Relaxed structures from a DFT study of randomly placed Ga atoms on Rh sites in Rh (Fm-3m); 12.0 per 100 lattice sites

They can include metastable forms, forms that only their symmetry keeps from distorting, and reference structures, such as a clean host or a free molecule. Many lattices were held, and may come from another functional. Learned potentials proposed many of the starting structures, and made any amorphous part.

A periodic cell (25 Ga and 183 Rh atoms), relaxed in PBEsol with the lattice free:
208
Lattice="3.7766 -9.4779 9.4461 3.7683 -7.585 -11.3347 13.2017 5.6861 0.006" pbc="T T T"
Rh 5.637 -7.557 -9.469
Rh 16.936 -3.79 -9.468
Ga 7.623 -5.718 -9.433
Rh 11.308 -5.74 -9.446
Rh 13.129 -3.773 -9.42
Rh 9.514 -3.741 -9.448
Rh 15.048 -1.917 -9.441
Ga 5.64 -9.495 -7.693
Rh 3.767 -7.582 -7.575
Rh 11.305 -7.583 -7.561
Rh 5.668 -5.678 -7.602
Rh 16.972 -5.701 -7.56
Rh 7.564 -3.804 -7.566
Rh 15.07 -0.007 -7.553
Rh 9.41 -9.477 -7.548
Rh 7.537 -7.618 -7.54
Rh 9.446 -5.703 -7.542
Rh 13.204 -5.703 -7.545
Ga 11.311 -3.864 -7.504
Rh 15.083 -3.793 -7.538
Rh 13.181 -1.905 -7.545
Rh 9.418 -11.38 -5.652
Rh 7.504 -9.528 -5.697
Rh 11.314 -9.468 -5.684
Ga 5.642 -7.593 -5.715
Rh 9.407 -7.609 -5.658
Rh 13.2 -7.578 -5.663
Rh 3.791 -5.697 -5.667
Rh 7.516 -5.69 -5.686
Rh 15.098 -5.701 -5.666
Ga 1.911 -3.811 -5.667
Rh 5.657 -3.784 -5.695
Rh 9.43 -3.789 -5.652
Rh 13.213 -3.808 -5.661
Rh 17.005 -3.797 -5.712
Rh 15.101 -1.886 -5.66
Rh 13.208 -0.018 -5.664
Ga 5.654 -11.433 -5.608
Rh 16.973 -7.574 -5.641
Rh 11.312 -5.728 -5.635
Rh 7.543 -1.897 -5.642
Rh 11.314 -1.893 -5.642
Rh 7.558 -11.375 -3.76
Rh 11.321 -11.364 -3.778
Rh 15.093 -11.355 -3.796
Rh 5.657 -9.491 -3.751
Rh 9.426 -9.479 -3.786
Rh 13.193 -9.481 -3.782
Rh 16.975 -9.472 -3.774
Rh 3.801 -7.59 -3.785
Rh 7.529 -7.588 -3.818
Rh 11.315 -7.588 -3.762
Rh 15.078 -7.577 -3.788
Rh 18.864 -7.598 -3.753
Ga 5.653 -5.681 -3.786
Rh 9.402 -5.708 -3.793
Rh 13.201 -5.685 -3.777
Rh 16.969 -5.68 -3.775
Rh 3.78 -3.793 -3.768
Rh 11.314 -3.792 -3.792
Rh 15.098 -3.791 -3.771
Rh 5.637 -1.88 -3.813
Rh 13.193 -1.907 -3.776
Rh 7.561 0.013 -3.81
Rh 11.333 -0.006 -3.772
Rh 15.102 -0.007 -3.776
Rh 13.232 1.903 -3.776
Rh 9.452 -13.265 -3.737
Rh 7.489 -3.786 -3.72
Rh 9.389 -1.915 -3.714
Ga 7.447 -1.829 -1.95
Rh 9.429 -15.146 -1.866
Rh 7.538 -13.255 -1.881
Ga 15.095 -13.306 -1.937
Rh 5.653 -11.364 -1.886
Rh 9.456 -11.363 -1.888
Rh 13.202 -11.364 -1.898
Rh 16.937 -11.378 -1.905
Ga 7.561 -9.478 -1.877
Rh 11.293 -9.47 -1.895
Ga 18.829 -9.485 -1.873
Rh 15.089 -9.439 -1.905
Rh 5.655 -7.603 -1.87
Rh 9.43 -7.59 -1.887
Rh 13.216 -7.594 -1.885
Rh 16.962 -7.577 -1.885
Rh 3.774 -5.682 -1.903
Rh 7.524 -5.742 -1.889
Rh 11.339 -5.706 -1.887
Ga 15.091 -5.693 -1.882
Ga 9.489 -3.885 -1.944
Rh 1.899 -3.818 -1.893
Rh 13.196 -3.805 -1.883
Rh 16.965 -3.781 -1.885
Rh 3.767 -1.892 -1.886
Rh 15.079 -1.914 -1.875
Rh 5.615 0.009 -1.895
Rh 13.209 -0.006 -1.884
Ga 9.498 0.071 -1.93
Rh 11.334 1.908 -1.897
Rh 13.197 3.786 -1.87
Rh 11.326 -13.303 -1.85
Ga 5.591 -3.801 -1.824
Rh 11.286 -1.9 -1.842
Rh 7.628 -3.709 -0.118
Rh 7.62 -0.06 -0.08
Rh 7.538 -15.183 -0.004
Ga 9.384 -13.215 0.028
Rh 7.532 -11.365 0.001
Rh 11.356 -11.369 0.001
Ga 15.101 -11.255 0.005
Rh 5.632 -9.48 0.023
Rh 9.428 -9.495 0.023
Rh 13.192 -9.466 0.021
Rh 16.996 -9.455 0.015
Ga 3.773 -7.567 0.006
Rh 7.542 -7.588 0.016
Rh 11.313 -7.581 0.015
Rh 15.072 -7.6 0.022
Rh 18.871 -7.562 0.006
Rh 5.684 -5.705 0.007
Rh 9.436 -5.702 0.02
Rh 13.201 -5.703 0.008
Rh 16.96 -5.69 0.012
Rh 3.749 -3.812 0.017
Rh 11.339 -3.806 0.024
Rh 15.075 -3.783 0.027
Rh 1.889 -1.899 0
Rh 5.662 -1.902 -0.002
Rh 13.192 -1.902 0.005
Rh 3.774 -0.01 -0.001
Rh 11.33 0 0.018
Rh 15.08 -0.02 -0.003
Rh 5.682 1.888 -0.009
Rh 9.44 1.882 0.003
Rh 13.202 1.893 0.007
Ga 11.28 3.796 0.021
Ga 9.504 -1.908 0.147
Rh 7.525 -13.278 1.9
Rh 5.664 -11.357 1.898
Rh 9.434 -11.371 1.885
Rh 13.202 -11.381 1.904
Rh 7.558 -9.483 1.898
Rh 11.33 -9.477 1.907
Rh 15.091 -9.467 1.935
Rh 5.655 -7.589 1.888
Rh 9.432 -7.587 1.912
Rh 13.203 -7.587 1.908
Rh 16.987 -7.58 1.885
Rh 3.776 -5.683 1.884
Rh 7.547 -5.672 1.879
Rh 11.295 -5.694 1.914
Rh 15.093 -5.693 1.892
Rh 1.883 -3.81 1.885
Rh 5.676 -3.787 1.858
Rh 9.431 -3.793 1.91
Rh 13.196 -3.809 1.915
Rh 16.959 -3.787 1.895
Rh 3.776 -1.897 1.878
Rh 7.533 -1.898 1.89
Rh 11.355 -1.9 1.929
Rh 15.085 -1.887 1.906
Rh 5.662 -0.009 1.875
Rh 9.443 0.023 1.902
Rh 13.208 0.016 1.896
Rh 11.307 1.905 1.89
Rh 7.52 -11.38 3.775
Rh 5.647 -9.488 3.762
Rh 9.426 -9.462 3.775
Ga 13.218 -9.495 3.79
Rh 3.787 -7.558 3.775
Rh 7.52 -7.564 3.772
Rh 11.298 -7.566 3.791
Rh 15.103 -7.569 3.797
Rh 5.677 -5.685 3.769
Rh 9.443 -5.703 3.813
Rh 13.2 -5.663 3.801
Rh 16.974 -5.695 3.786
Rh 3.789 -3.803 3.764
Rh 7.544 -3.805 3.757
Rh 11.321 -3.79 3.795
Rh 15.104 -3.777 3.761
Rh 9.426 -1.893 3.774
Rh 13.22 -1.892 3.811
Rh 11.326 -0.021 3.786
Rh 15.09 0.002 3.779
Rh 5.657 -11.362 5.681
Rh 7.513 -9.487 5.666
Rh 5.666 -7.581 5.671
Ga 9.346 -7.633 5.655
Rh 13.216 -7.575 5.654
Rh 3.804 -5.686 5.673
Rh 7.533 -5.659 5.679
Ga 11.318 -5.677 5.689
Rh 15.112 -5.703 5.67
Rh 9.416 -3.782 5.663
Ga 16.981 -3.783 5.673
Ga 13.273 -3.727 5.678
Rh 11.307 -1.892 5.662
Rh 15.12 -1.847 5.679
Rh 11.29 -7.596 7.515
Rh 9.424 -5.698 7.542
Rh 13.213 -5.689 7.536
Rh 5.644 -9.474 7.568
Rh 3.788 -7.57 7.569
Rh 7.53 -7.578 7.579
Rh 15.104 -3.78 7.558
Rh 16.977 -3.791 9.445

A periodic cell (25 Ga and 183 Rh atoms), relaxed in PBEsol with the lattice free:
208
Lattice="3.7861 -7.5743 -11.3509 -11.3437 3.7814 -7.5584 7.5572 11.3395 -3.7738" pbc="T T T"
Rh -1.9 3.779 -20.796
Rh 0.009 5.674 -20.808
Rh -5.662 -1.908 -18.915
Rh -3.785 -0.018 -18.908
Rh -1.931 1.867 -18.942
Rh -3.78 3.777 -18.917
Rh -0.013 3.8 -18.917
Rh -1.886 5.655 -18.899
Rh 1.903 5.657 -18.902
Rh 0.009 7.553 -18.898
Ga -0.1 1.88 -17.123
Rh -5.668 -3.79 -17.002
Rh -7.57 -1.927 -17.03
Rh -3.79 -1.894 -17.036
Rh -5.67 -0.014 -17.018
Rh -1.903 -0.022 -17.03
Rh -3.764 1.876 -16.996
Rh 3.776 1.879 -17.014
Rh -1.89 3.778 -17.011
Rh 5.657 3.805 -17.01
Ga 3.772 5.644 -17.026
Rh -3.8 5.681 -17.005
Rh 0.012 5.655 -17.008
Rh 1.915 7.535 -17.001
Rh -1.883 7.557 -17.031
Rh 0.006 9.446 -17.003
Rh 1.782 3.654 -16.924
Rh 0.111 0.086 -15.238
Rh -3.763 -3.778 -15.133
Rh -0.014 -3.772 -15.113
Rh -5.664 -1.894 -15.132
Rh -1.879 -1.872 -15.144
Rh 1.9 -1.911 -15.122
Rh -7.547 -0.015 -15.142
Rh -3.772 -0.022 -15.127
Rh 3.8 -0.001 -15.131
Rh -5.663 1.876 -15.118
Rh -1.9 1.893 -15.148
Rh 5.679 1.88 -15.144
Rh -3.779 3.78 -15.121
Rh 3.787 3.789 -15.119
Rh 7.562 3.771 -15.12
Ga -0.074 3.881 -15.056
Rh -5.661 5.665 -15.108
Rh -1.913 5.699 -15.121
Rh 1.906 5.665 -15.13
Rh 5.664 5.677 -15.104
Rh 0.017 7.533 -15.116
Rh -3.774 7.585 -15.116
Rh 3.791 7.577 -15.106
Rh -1.875 9.427 -15.13
Rh 1.893 9.438 -15.128
Ga 1.979 1.884 -15.029
Ga -0.01 -1.879 -13.262
Rh -1.871 -0.009 -13.254
Rh -0.005 1.894 -13.263
Rh -3.787 5.693 -13.255
Rh -0.017 -5.683 -13.224
Rh -1.897 -3.783 -13.249
Rh 1.865 -3.816 -13.237
Rh -3.765 -1.901 -13.249
Ga 3.793 -1.909 -13.232
Rh -9.411 -0.004 -13.245
Rh -5.665 -0.017 -13.244
Rh 1.908 -0.044 -13.24
Rh 5.672 -0.02 -13.213
Rh -7.545 1.879 -13.238
Rh -3.779 1.878 -13.244
Rh 3.844 1.871 -13.235
Rh 7.541 1.89 -13.228
Rh -5.662 3.777 -13.228
Rh -1.922 3.773 -13.216
Rh 1.899 3.801 -13.244
Rh 5.675 3.761 -13.231
Ga 9.402 3.768 -13.194
Rh -0.013 5.696 -13.187
Rh 3.768 5.662 -13.236
Rh 7.54 5.693 -13.211
Rh -5.673 7.579 -13.231
Rh -1.883 7.58 -13.219
Ga 1.892 7.552 -13.207
Rh 5.668 7.559 -13.208
Rh 0.001 9.446 -13.238
Rh 3.764 9.434 -13.218
Rh -3.784 9.457 -13.229
Rh -1.884 11.335 -13.226
Rh 3.78 -3.8 -11.363
Rh -1.889 -1.901 -11.352
Rh -3.769 -0.013 -11.366
Rh 0.016 0.006 -11.371
Rh -1.9 1.879 -11.372
Ga 1.949 1.884 -11.407
Rh 0.007 3.736 -11.374
Rh -7.548 3.776 -11.352
Rh -5.678 5.663 -11.359
Rh -1.894 5.665 -11.358
Rh 1.892 -5.679 -11.332
Rh -0.013 -3.78 -11.33
Rh 1.907 -1.902 -11.331
Rh 5.689 -1.913 -11.331
Rh -7.553 -0.016 -11.335
Rh 3.8 -0.005 -11.341
Rh -9.424 1.886 -11.348
Rh -5.651 1.869 -11.347
Rh 5.683 1.888 -11.311
Rh -3.777 3.777 -11.337
Rh 3.763 3.773 -11.336
Rh 7.563 3.771 -11.333
Ga 5.61 5.615 -11.332
Rh 1.872 5.657 -11.31
Rh 9.446 5.666 -11.335
Rh -3.779 7.548 -11.33
Rh -0.009 7.576 -11.306
Rh 3.794 7.565 -11.323
Ga 7.625 7.622 -11.338
Rh -5.676 9.453 -11.319
Rh -1.901 9.461 -11.334
Rh 1.879 9.471 -11.346
Rh -3.801 11.343 -11.331
Rh 0.01 11.325 -11.335
Rh -1.899 13.197 -11.344
Rh 1.902 -3.784 -9.464
Rh 0.011 -1.867 -9.469
Rh 3.792 -1.897 -9.459
Rh -5.665 -0.007 -9.469
Rh -1.912 -0.035 -9.464
Rh 1.887 0.008 -9.486
Rh 5.691 -0.012 -9.452
Ga -0.069 1.808 -9.453
Rh -7.551 1.894 -9.452
Ga -3.755 1.886 -9.456
Rh -9.451 3.75 -9.463
Rh -5.662 3.78 -9.464
Rh -3.778 5.663 -9.465
Ga -0.061 5.656 -9.501
Rh 7.553 5.659 -9.494
Rh -5.673 7.539 -9.451
Rh 3.781 1.873 -9.432
Rh 1.824 3.734 -9.426
Rh -1.868 3.769 -9.439
Rh 5.654 3.771 -9.434
Rh 3.759 5.646 -9.427
Rh -7.563 5.654 -9.448
Rh 5.66 7.538 -9.443
Rh -1.907 7.58 -9.433
Ga 1.958 7.602 -9.423
Rh -3.79 9.461 -9.433
Rh -0.012 9.451 -9.445
Rh 3.768 9.472 -9.443
Rh -1.89 11.346 -9.44
Rh 1.88 11.343 -9.431
Rh -0.009 13.241 -9.448
Rh 1.927 -1.879 -7.566
Rh -3.78 -0.021 -7.564
Ga 3.785 -0.012 -7.56
Rh -5.672 1.863 -7.57
Rh -1.883 1.89 -7.554
Ga -11.295 3.735 -7.638
Ga -7.565 3.771 -7.558
Rh -3.776 3.778 -7.576
Rh 3.762 3.758 -7.57
Rh -1.89 5.631 -7.581
Rh 1.87 5.644 -7.565
Rh -5.666 5.669 -7.56
Rh 0.043 7.538 -7.595
Ga 7.646 7.494 -7.626
Rh -3.776 7.553 -7.565
Ga 5.604 9.524 -7.606
Rh -1.889 -1.887 -7.546
Rh 0.009 -0.002 -7.55
Rh 1.906 1.879 -7.544
Rh 5.684 5.679 -7.55
Rh 3.815 7.584 -7.527
Rh -1.913 9.426 -7.534
Rh 1.891 9.475 -7.541
Rh -0.037 11.321 -7.525
Rh 3.759 11.372 -7.55
Ga 0.008 3.764 -7.444
Ga -1.811 7.465 -5.752
Rh 7.472 9.327 -5.78
Rh -0.006 -1.902 -5.654
Rh -1.884 0.016 -5.68
Rh 1.893 -0.02 -5.662
Ga -3.786 1.913 -5.663
Rh 0 1.867 -5.658
Rh 3.791 1.891 -5.657
Rh -5.679 3.786 -5.68
Rh 3.776 5.638 -5.662
Rh -3.801 5.669 -5.678
Rh 1.902 7.547 -5.688
Rh -1.902 3.796 -5.649
Rh 1.912 3.755 -5.626
Rh 0.026 5.657 -5.649
Ga 5.598 7.525 -5.57
Rh 3.768 9.465 -5.645
Rh 5.657 11.344 -5.649
Rh -0.009 -0.013 -3.766
Rh -5.696 1.896 -3.798
Rh -1.899 1.889 -3.777
Ga 1.881 1.869 -3.775
Rh -0.004 3.776 -3.775
Rh 3.792 3.776 -3.758
Rh 1.907 5.665 -3.768
Rh 3.747 7.563 -3.765
Rh 5.682 9.486 -3.75
Rh 0.002 1.887 -1.882
Rh 1.893 3.767 -1.882
Rh 3.769 5.66 -1.9

A periodic cell (25 Ga and 183 Rh atoms), relaxed in PBEsol with the lattice free:
208
Lattice="0.0105 7.5564 11.3314 -0.0057 -11.3516 7.5655 15.1248 0.0117 0.0062" pbc="T T T"
Rh 3.794 0.007 0.019
Rh 3.792 -1.887 1.883
Ga 7.512 -1.841 1.899
Ga 11.413 -1.83 1.904
Rh 15.117 -1.849 1.872
Rh 1.87 -0.001 1.888
Rh 5.7 0.026 1.897
Rh 9.46 0.039 1.891
Rh 13.238 0.042 1.894
Ga 0.069 -3.739 3.648
Rh 9.453 -1.914 3.736
Rh 5.681 -5.67 3.786
Rh 9.453 -5.691 3.802
Rh 3.762 -3.802 3.774
Rh 7.562 -3.779 3.782
Rh 11.349 -3.761 3.776
Rh 1.908 -1.889 3.773
Rh 5.653 -1.891 3.796
Rh 13.255 -1.879 3.793
Rh 0 -0.008 3.78
Rh 3.797 0 3.774
Rh 7.567 0.016 3.771
Rh 11.354 0.014 3.787
Rh 1.906 1.896 3.811
Rh 5.669 1.882 3.794
Rh 9.465 1.898 3.794
Rh 13.235 1.899 3.789
Rh 13.373 -3.84 5.55
Rh 1.838 -3.78 5.637
Rh 9.463 -3.774 5.637
Rh 7.584 -1.88 5.64
Rh 11.365 -1.897 5.648
Rh 1.856 -7.572 5.715
Rh 9.455 -7.554 5.697
Rh 13.234 -7.555 5.675
Rh 5.674 -7.548 5.699
Ga 0.059 -5.683 5.71
Rh 3.764 -5.67 5.688
Rh 7.546 -5.675 5.691
Rh 11.367 -5.672 5.683
Rh 5.646 -3.786 5.657
Rh 3.766 -1.887 5.685
Ga 15.122 -1.817 5.737
Rh 1.9 -0.008 5.661
Rh 5.673 -0.006 5.674
Rh 9.467 -0.004 5.655
Rh 13.234 0.025 5.679
Rh 3.795 1.906 5.662
Rh 7.576 1.882 5.672
Rh 11.34 1.902 5.683
Rh 15.104 1.884 5.661
Rh 1.907 3.764 5.689
Rh 9.463 3.786 5.675
Rh 13.253 3.785 5.684
Rh 3.762 -7.561 7.541
Rh 13.261 -5.671 7.54
Rh 11.355 -3.776 7.544
Ga 7.563 -3.718 7.488
Rh 1.895 -1.881 7.536
Rh 5.675 -1.879 7.525
Rh 13.221 -1.914 7.54
Ga 1.89 1.837 7.504
Rh 7.544 3.775 7.548
Rh 0.003 -11.331 7.555
Rh 7.56 -11.329 7.563
Rh 11.329 -11.334 7.565
Rh 1.89 -9.464 7.572
Rh 5.661 -9.461 7.56
Rh 13.213 -9.451 7.577
Rh 9.449 -9.44 7.559
Ga 15.072 -7.635 7.584
Rh 7.557 -7.54 7.587
Rh 11.357 -7.543 7.57
Rh 1.896 -5.661 7.589
Rh 5.679 -5.673 7.597
Rh 9.452 -5.649 7.556
Rh 0.01 -3.797 7.593
Rh 3.799 -3.782 7.567
Rh 9.462 -1.882 7.56
Rh 3.789 0.01 7.555
Rh 7.565 -0.004 7.562
Ga 11.336 -0.002 7.558
Rh 15.115 0.039 7.606
Rh 5.682 1.886 7.557
Rh 9.452 1.894 7.56
Rh 13.235 1.905 7.564
Rh 0.023 3.751 7.576
Ga 3.852 3.845 7.563
Rh 11.347 3.787 7.551
Rh 0.032 -5.715 9.448
Ga 11.362 -5.681 9.44
Rh 5.7 -3.802 9.439
Rh 9.469 -3.779 9.434
Rh 13.238 -3.783 9.45
Rh 0.004 -1.898 9.44
Ga 3.788 -1.906 9.434
Rh 7.553 -1.905 9.445
Rh 1.884 -0.016 9.45
Rh 5.683 -0.006 9.443
Rh 9.44 -0.007 9.449
Rh 13.199 -0.027 9.436
Rh 3.771 1.886 9.43
Rh 11.348 1.894 9.448
Rh 1.912 3.77 9.418
Rh 0.012 5.657 9.441
Rh 0.022 -9.455 9.454
Rh 3.773 -9.487 9.46
Rh 7.557 -9.453 9.466
Rh 11.352 -9.433 9.472
Ga 1.955 -7.623 9.468
Ga 5.606 -7.626 9.459
Rh 9.435 -7.587 9.462
Rh 13.245 -7.571 9.483
Ga 7.61 -5.665 9.501
Rh 3.777 -5.643 9.487
Rh 1.892 -3.791 9.453
Rh 11.345 -1.92 9.455
Rh 7.562 1.897 9.454
Ga 15.081 1.893 9.507
Rh 5.681 3.78 9.458
Rh 9.448 3.785 9.462
Rh 13.223 3.794 9.458
Rh 3.802 5.684 9.454
Rh 7.57 5.672 9.466
Rh 11.341 5.671 9.457
Rh 11.335 -7.555 11.347
Rh 5.668 -5.705 11.329
Rh 7.567 -3.781 11.346
Rh 1.888 -1.894 11.341
Rh 5.681 -1.894 11.333
Ga 9.449 -1.891 11.342
Ga 13.241 -1.907 11.341
Rh 3.789 0 11.328
Rh 7.548 -0.008 11.342
Rh 11.336 0.007 11.317
Rh 15.113 -0.015 11.324
Rh 1.905 1.894 11.309
Rh 5.663 1.892 11.345
Rh 9.446 1.87 11.313
Rh 13.228 1.881 11.344
Rh 3.801 3.771 11.302
Rh 1.908 5.667 11.33
Rh 5.673 5.68 11.347
Rh 13.243 5.687 11.332
Rh 3.773 -7.554 11.379
Rh 7.566 -7.56 11.356
Rh 15.113 -7.546 11.353
Rh 9.463 -5.668 11.363
Rh 13.247 -5.677 11.35
Ga 1.885 -5.624 11.426
Rh 3.803 -3.764 11.364
Rh 11.345 -3.796 11.361
Rh 15.123 -3.778 11.358
Rh 7.586 3.785 11.356
Rh 11.329 3.791 11.36
Rh 15.114 3.793 11.354
Rh 9.464 5.66 11.382
Rh 5.676 -7.565 13.227
Rh 7.549 -5.665 13.229
Rh 11.346 -5.667 13.233
Rh 1.904 -3.76 13.246
Rh 5.683 -3.773 13.234
Rh 9.455 -3.791 13.236
Rh 13.216 -3.785 13.227
Rh 3.79 -1.866 13.228
Rh 7.572 -1.885 13.237
Rh 11.328 -1.891 13.236
Rh 15.101 -1.896 13.239
Ga 1.834 -0.004 13.178
Rh 5.668 -0.007 13.231
Rh 9.454 0.006 13.241
Rh 13.229 -0.035 13.199
Rh 3.779 1.865 13.23
Rh 7.532 1.873 13.222
Rh 11.332 1.875 13.204
Rh 15.122 1.898 13.203
Ga 9.452 3.677 13.234
Rh 1.928 3.772 13.196
Rh 5.683 3.774 13.225
Rh 13.239 3.764 13.22
Rh 0.001 -5.68 13.258
Rh 3.803 -5.661 13.255
Ga 13.138 1.811 15.042
Rh 1.876 -5.69 15.122
Rh 5.719 -5.653 15.138
Rh 9.439 -5.681 15.128
Rh 13.215 -5.677 15.137
Rh 3.777 -3.774 15.123
Rh 7.587 -3.772 15.136
Ga 11.35 -3.785 15.134
Rh 15.107 -3.779 15.109
Rh 1.906 -1.861 15.109
Rh 5.679 -1.904 15.121
Rh 9.431 -1.913 15.124
Rh 13.254 -1.887 15.118
Rh 7.546 -0.008 15.131
Rh 11.305 -0.045 15.12
Rh 15.115 0.026 15.15
Rh 1.903 1.866 15.095
Ga 3.807 -0.002 15.189
Ga 1.896 -3.769 16.995
Rh 5.667 -3.793 17.01
Rh 9.466 -3.796 17.028
Rh 13.247 -3.783 17.03
Rh 3.801 -1.909 17.024
Rh 7.568 -1.891 17.015
Rh 11.348 -1.9 17.008
Rh 15.111 -1.902 16.991
